According to r²SCAN, Co2NiInC in P4/mmm has an average interband ε₂ between 800 and 2500 nm of 23.
According to r2SCAN+rVV10, monoclinic ZrTe2 (zirconium ditelluride) in C2/m, #12 has an average interband ε₂ between 800 and 2500 nm of 10.
At the r²SCAN level, tetragonal SrRhAlSi2 in I-4m2, #119 shows an average interband ε₂ between 800 and 2500 nm of 22.
At the r²SCAN level, orthorhombic RhSn3 in Cmce, #64 shows an average interband ε₂ between 800 and 2500 nm of 40.
According to r²SCAN, tetragonal Y2Ir3PtAl4 in P-4m2, #115 has an average interband ε₂ between 800 and 2500 nm of 33.
At the r2SCAN+rVV10 level, trigonal Y3AsTe2 in P-3m1, #164 shows an average interband ε₂ between 800 and 2500 nm of 5.5.
At the r²SCAN level, tetragonal Cu3GaS4 in I-42m, #121 shows an average interband ε₂ between 800 and 2500 nm of 8.9.
At the r²SCAN level, tetragonal CaIr2Si2 in I4/mmm, #139 shows an average interband ε₂ between 800 and 2500 nm of 16.